Simulation summary

amorphous mixed oxide of indium, gallium and zinc in the atomic proportions 2:3:1, H atom (neighbours Ga at 1.61 Å (which has 3 O), In at 2.08 Å (5 O); nearest O at 2.65 and 2.67 Å) at an O vacancy with one H 3.3 Å away (charge 0; as H on metal; the missing O was bonded to 2 In, 1 Ga and 1 Zn; the metals nearest to the vacant site are In at 1.9 Å, In at 2.0 Å, In at 2.6 Å, In at 2.8 Å and Ga at 3.4 Å) / r2SCAN (remark: not checked against measurements; a learned potential made the glass; this form is never the stable one in HSE06) / one-third of the trace of the ¹H hyperfine tensor 11.1 MHz / smallest-magnitude principal value of the ¹H hyperfine tensor 9.7 MHz / middle eigenvalue of the ¹H hyperfine matrix (ordered by magnitude) 10.3 MHz / strongest principal hyperfine coupling to the hydrogen-1 nucleus 13.2 MHz